Computed values

## Aurivillius-phase SrBi2Ta2O9 (space group Cmc21), Ir atom occupying a Bi lattice site
r2SCAN results
remark: this charge state isn't settled
distance between Ir and its nearest neighbor O in the +4 charge state: 1.70 angstrom
Ir dopant offset from the lattice site at q = +4: 0.60 angstrom
distance between Ir and its nearest neighbor O in the +3 charge state: 1.73 angstrom
Ir dopant offset from the lattice site at q = +3: 0.65 angstrom